Simulation summary

Within r2SCAN+rVV10, Na2 Se6 Y2 Zr1 in C2/m is found to have a dNN(Zr–Se) of 2.71 Å, a dNN(Y–Se) of 2.84 Å and a dNN(Na–Se) of 2.96 Å.